Compound; Space group; Theory; Remark; Result
Li3B4; R-3m; r2SCAN+rVV10; -; "calculated density 1.65 g/cm^3; formation energy ΔEcp relative to the most competing phases 143 meV atom⁻¹; cohesive energy of the solid 4.39 eV atom⁻¹; D(EF) 0.20 per eV per atom"
CsNbO3; Pm-3m; HSE06; -; calculated minimum direct band gap 2.48 eV
Mg2Si; Pnma; time-dependent r2SCAN; -; TDDFT principal electron energy-loss peak position 13.6 eV
AlPdTi6; Pm-3; r2SCAN+rVV10; the magnetic order is undecided; "largest atom-resolved magnetic moment 0.41 μ_B; magnetization 0.21 T; magnitude of the spin polarisation of the Fermi-level density of states 40 %; energetic preference for ferromagnetism over the lowest-lying alternative ordering 1 meV per magnetic atom"